Crystal, Symmetry, Functional, Result
monoclinic As2Mg2Sr, C2/m, PET-OMAD-S (machine-learned potential), V/N 25 Å^3/atom
cubic B3Ba4N6Na, Im-3m, PET-OMat-S (machine-learned potential), formation energy per atom -1.0 eV/atom